free-standing (010) slab of antipolar orthorhombic (Pbca) ZrO₂ with 6 cation layers, clean surfaces, biaxial strain ε = -3%, indices of the 10.1 × 5.3 × 5.1 Å bulk cell / r2SCAN+rVV10 (remark: not checked against measurements) / mean cation Bader charge in cation layer 1 (counted from the surface, mean of both faces): 2.59 e / mean cation Bader charge in cation layer 2 (counted from the surface, mean of both faces): 2.66 e / mean cation Bader charge in cation layer 3 (counted from the surface, mean of both faces): 2.66 e
vacuum-separated HfO₂ (100) slab containing 6 cation planes and constructed from the nonpolar orthorhombic structure (space group Pbcn), orientation given in the axes of a 4.9 × 5.7 × 5.2 Å cell, both faces clean / r2SCAN+rVV10 (remark: not checked against measurements) / mean cation Bader charge in cation layer 1 (counted from the surface, mean of both faces): 2.54 e / mean cation Bader charge in cation layer 2 (counted from the surface, mean of both faces): 2.66 e / mean cation Bader charge in cation layer 3 (counted from the surface, mean of both faces): 2.67 e
isolated slab with 8 metal-atom layers built from bulk P21/c Hf₀.₅Zr₀.₅O₂ in the (011) orientation, Hf and Zr on alternate atomic planes, top and bottom surfaces each with 3 × (2 F in place of one O) per 38 Å² cell / r2SCAN+rVV10 (remark: not checked against measurements) / mean cation Bader charge in cation layer 1 (counted from the face with the higher vacuum level): 2.74 e / mean cation Bader charge in cation layer 2 (counted from the face with the higher vacuum level): 2.69 e / mean cation Bader charge in cation layer 3 (counted from the face with the higher vacuum level): 2.66 e / mean cation Bader charge in cation layer 4 (counted from the face with the higher vacuum level): 2.66 e / mean cation Bader charge in cation layer 5 (counted from the face with the higher vacuum level): 2.66 e / mean cation Bader charge in cation layer 6 (counted from the face with the higher vacuum level): 2.66 e
free-standing brookite TiO₂(001) slab with 6 cation layers, top and bottom surfaces each with 2 O swapped for as many NH per 50 Å², Miller indices of the 9.2 × 5.4 × 5.1 Å cell / r2SCAN+rVV10 (remark: not checked against measurements) / mean cation Bader charge in cation layer 1 (counted from the surface, mean of both faces): 2.24 e / mean cation Bader charge in cation layer 2 (counted from the surface, mean of both faces): 2.32 e / mean cation Bader charge in cation layer 3 (counted from the surface, mean of both faces): 2.35 e